Computed values

We ran rev-vdW-DF2 on r2SCAN+rVV10 geometries on the reaction Si-O + NH3 → Si-NH2 + H-O of one molecule with one Si-O bond in amorphous phase of MgSiO$_{3}$ (3-bond average, typical sites) (remark: the same calculation in r2SCAN+rVV10 missed its lab check on reaction energies; a learned potential made the glass; the search is unsure in glasses with a metal; at some sites the attacked bond doesn't fully break; includes a settling of the glass itself; at some sites it includes a settling of the glass itself) and found that its E(product) − E(empty glass) − E(free molecule) is 1.77 eV. When the reaction [C2H3O2]* + MoO2Cl2 → Cl* + [C2H3O2]MoO2Cl at a full inhibitor layer of acetic acid (bound by AcOH + OH* → C2H3O2* + H2O; 3.4 per nm²), less one molecule per cell, on a-WO$_{3}$ with 4.1 OH/nm² (W native oxide model) (1.46 nm² surface unit cell) is calculated with r2SCAN+rVV10 (remark: not checked against measurements; one patch of a glass that a learned potential made), the reaction energy to the adsorbed products, relative to the separated reactants is -0.88 eV and the reaction energy from the separated reactants to the separated products is 0.01 eV. When the surface reaction cyclo[CH(SiH)CHCHCHCH](ads) → Cp(ads) + SiH(ads) on Si-terminated IrSi(011) in the b < a < c setting is calculated with r2SCAN+rVV10//rev-vdW-DF2 (remark: not checked against measurements), the reaction energy relative to isolated adsorbed species, without coadsorbate interactions is 0.37 eV. We ran PBE0-D3(BJ) on r2SCAN+rVV10 geometries on the reaction Si-O + HCl → Si-Cl + H-O of one molecule with one Si-O bond in amorphous organosilicate dielectric (SiCOH) with a CH$_{2}$ bridge fraction of 0.25 (model composition Si$_{32}$C$_{16}$O$_{48}$H$_{32}$) (scission of a representative 1.62 Å bond, with 4 O around the attacked silicon and 2 Si subtending 144° at the leaving oxygen) (remark: the same calculation in r2SCAN+rVV10 missed its lab check on reaction energies; the glass is a bond-switching model; the attacked bond doesn't fully break) and found that its E(product) − E(empty glass) − E(free molecule) is 0.80 eV.